Simulation summary

[DFT-r2SCAN] cryolite (Na3AlF6): Na root mean square displacement (1D RMSD) at 0 K = 0.066 Å, Al root mean square displacement (1D RMSD) at 0 K = 0.046 Å, F root mean square displacement (1D RMSD) at 0 K = 0.065 Å
[r2SCAN+U] Sr3CoInO6 in R-3c: Sr root mean square displacement (1D RMSD) at 0 K = 0.037 Å, Co root mean square displacement (1D RMSD) at 0 K = 0.034 Å, In root mean square displacement (1D RMSD) at 0 K = 0.032 Å, O root mean square displacement (1D RMSD) at 0 K = 0.055 Å
[DFT-r2SCAN] Sr6Ge5N2 in Pmmn: Sr root mean square displacement (1D RMSD) at 0 K = 0.043 Å, Ge root mean square displacement (1D RMSD) at 0 K = 0.044 Å, N root mean square displacement (1D RMSD) at 0 K = 0.065 Å
[DFT-r2SCAN] MgCdS2 in I41/amd: Mg root mean square displacement (1D RMSD) at 0 K = 0.062 Å, Cd root mean square displacement (1D RMSD) at 0 K = 0.042 Å, S root mean square displacement (1D RMSD) at 0 K = 0.053 Å
[DFT-r2SCAN] triclinic CuWO4 in P-1: Cu root mean square displacement (1D RMSD) at 0 K = 0.042 Å, W root mean square displacement (1D RMSD) at 0 K = 0.028 Å, O root mean square displacement (1D RMSD) at 0 K = 0.054 Å
[DFT-r2SCAN] PtGeSe in Pca21: Pt root mean square displacement (1D RMSD) at 0 K = 0.027 Å, Ge root mean square displacement (1D RMSD) at 0 K = 0.036 Å, Se root mean square displacement (1D RMSD) at 0 K = 0.035 Å
[DFT-r2SCAN] Ca7H12Cl2 in P-6: Ca root mean square displacement (1D RMSD) at 0 K = 0.050 Å, H root mean square displacement (1D RMSD) at 0 K = 0.141 Å, Cl root mean square displacement (1D RMSD) at 0 K = 0.055 Å
[r2SCAN+rVV10] orthorhombic CuGeO3 in Pmma: Cu root mean square displacement (1D RMSD) at 0 K = 0.043 Å, Ge root mean square displacement (1D RMSD) at 0 K = 0.037 Å, O root mean square displacement (1D RMSD) at 0 K = 0.058 Å
[DFT-r2SCAN] K2Ag4S3 in C2/m: K root mean square displacement (1D RMSD) at 0 K = 0.065 Å, Ag root mean square displacement (1D RMSD) at 0 K = 0.053 Å, S root mean square displacement (1D RMSD) at 0 K = 0.060 Å
[DFT-r2SCAN] InAl2CrS6 in C2/c: In root mean square displacement (1D RMSD) at 0 K = 0.040 Å, Al root mean square displacement (1D RMSD) at 0 K = 0.051 Å, Cr root mean square displacement (1D RMSD) at 0 K = 0.042 Å, S root mean square displacement (1D RMSD) at 0 K = 0.052 Å
[DFT-r2SCAN] Ca3YRhO6 in R-3c: Ca root mean square displacement (1D RMSD) at 0 K = 0.048 Å, Y root mean square displacement (1D RMSD) at 0 K = 0.034 Å, Rh root mean square displacement (1D RMSD) at 0 K = 0.030 Å, O root mean square displacement (1D RMSD) at 0 K = 0.058 Å
[r2SCAN+U] VSb3(PO4)6 in P1: V root mean square displacement (1D RMSD) at 0 K = 0.038 Å, Sb root mean square displacement (1D RMSD) at 0 K = 0.030 Å, P root mean square displacement (1D RMSD) at 0 K = 0.039 Å, O root mean square displacement (1D RMSD) at 0 K = 0.059 Å
[DFT-r2SCAN] CaSnRuO6 in P-31c: Ca root mean square displacement (1D RMSD) at 0 K = 0.050 Å, Sn root mean square displacement (1D RMSD) at 0 K = 0.035 Å, Ru root mean square displacement (1D RMSD) at 0 K = 0.034 Å, O root mean square displacement (1D RMSD) at 0 K = 0.058 Å
[DFT-r2SCAN] V5Ge3 in P63/mcm: V root mean square displacement (1D RMSD) at 0 K = 0.042 Å, Ge root mean square displacement (1D RMSD) at 0 K = 0.037 Å
[r2SCAN+U] Ba8V7O22 in C2/m: Ba root mean square displacement (1D RMSD) at 0 K = 0.038 Å, V root mean square displacement (1D RMSD) at 0 K = 0.039 Å, O root mean square displacement (1D RMSD) at 0 K = 0.064 Å
[DFT-r2SCAN] Ca2ZrTiSi2O10 in P-1: Ca root mean square displacement (1D RMSD) at 0 K = 0.053 Å, Zr root mean square displacement (1D RMSD) at 0 K = 0.034 Å, Ti root mean square displacement (1D RMSD) at 0 K = 0.039 Å, Si root mean square displacement (1D RMSD) at 0 K = 0.040 Å, O root mean square displacement (1D RMSD) at 0 K = 0.056 Å
[r2SCAN+rVV10] SrMgBiF in P4/nmm: Sr root mean square displacement (1D RMSD) at 0 K = 0.045 Å, Mg root mean square displacement (1D RMSD) at 0 K = 0.060 Å, Bi root mean square displacement (1D RMSD) at 0 K = 0.035 Å, F root mean square displacement (1D RMSD) at 0 K = 0.067 Å
[DFT-r2SCAN] CuAl5S8 in F-43m: Cu root mean square displacement (1D RMSD) at 0 K = 0.048 Å, Al root mean square displacement (1D RMSD) at 0 K = 0.051 Å, S root mean square displacement (1D RMSD) at 0 K = 0.047 Å
[r2SCAN+rVV10] KPrS2 in R-3m: K root mean square displacement (1D RMSD) at 0 K = 0.061 Å, Pr root mean square displacement (1D RMSD) at 0 K = 0.036 Å, S root mean square displacement (1D RMSD) at 0 K = 0.053 Å
[DFT-r2SCAN] Ni7Pt in Fm-3m: Ni root mean square displacement (1D RMSD) at 0 K = 0.040 Å, Pt root mean square displacement (1D RMSD) at 0 K = 0.027 Å
[DFT-r2SCAN] Al5P3S3 in Pmm2: Al root mean square displacement (1D RMSD) at 0 K = 0.052 Å, P root mean square displacement (1D RMSD) at 0 K = 0.048 Å, S root mean square displacement (1D RMSD) at 0 K = 0.054 Å
[DFT-r2SCAN] K2PaF7 in C2/c: K root mean square displacement (1D RMSD) at 0 K = 0.064 Å, Pa root mean square displacement (1D RMSD) at 0 K = 0.031 Å, F root mean square displacement (1D RMSD) at 0 K = 0.069 Å
[DFT-r2SCAN] laurionite-type Pb(OH)I: Pb root mean square displacement (1D RMSD) at 0 K = 0.043 Å, O root mean square displacement (1D RMSD) at 0 K = 0.067 Å, H root mean square displacement (1D RMSD) at 0 K = 0.151 Å, I root mean square displacement (1D RMSD) at 0 K = 0.048 Å
[DFT-r2SCAN] SmAg2In in Fm-3m: Sm root mean square displacement (1D RMSD) at 0 K = 0.038 Å, Ag root mean square displacement (1D RMSD) at 0 K = 0.048 Å, In root mean square displacement (1D RMSD) at 0 K = 0.041 Å